Computed values

compound  symmetry  method  result
trigonal lithium cadmium scandium chloride (LiCdScCl6)  P-31c, No. 163  hybrid DFT (HSE06)  computed energy band gap 5.2 eV
monoclinic Ti-Co-Pt compound Ti2CoPt  P2/m, No. 10  DFT (r2SCAN)  ρλ figure of merit along the worst transport axis 35.8 ×10⁻¹⁶ Ω m²; degree of spin polarization of the current 6 %
orthorhombic tantalum aluminum nitride (Ta3AlN)  Cmcm, No. 63  DFT (r2SCAN)  imaginary part of the interband dielectric function at 3 eV 16; imaginary part of the interband dielectric function at 5 eV 8.9
hexagonal AlAuCuMg3Y3  P-6, No. 174  DFT (r2SCAN)  per-atom electron population of the occupied Y(4d) states 2.3; DOS-weighted average of E − EF over occupied Y 4d states -1.67 eV; per-atom electron population of the occupied Cu(3d) states 9.8; DOS-weighted average of E − EF over occupied Cu 3d states -3.02 eV; per-atom electron population of the occupied Au(5d) states 9.6; DOS-weighted average of E − EF over occupied Au 5d states -5.15 eV